DFT results

Crystal, Symmetry, Functional, Result
Ge₃Si₇, #160, r²SCAN, harmonic average of the effective mass of holes over crystal directions 0.188 m₀
aluminum gallium selenide (AlGaSe₅), #82, vdW-DF-C09, harmonic average of the effective mass of holes over crystal directions 0.519 m₀; G_VRH 24.43 GPa; Young's modulus (Voigt–Reuss–Hill average) 58.05 GPa; stiffness matrix element C11 64.70 GPa; stiffness matrix element C12 1.92 GPa